DFT results

wurtzite ZnO in P63mc, Cu on Zn's site next to S on O's site, charge 0, spin 1/2, about Cs symmetry, nucleus: Zn with 3 O at 1.96 Å and 1 S at 2.25 Å, 3.66 Å from the atom with the most spin, mean of 2 alike
functional: r2SCAN on HSE06 geometries
⁶⁷Zn quadrupolar coupling constant CQ: 8.23 MHz
∫(ρ↑ − ρ↓) dV over the atom's Voronoi cell: 0.003 electrons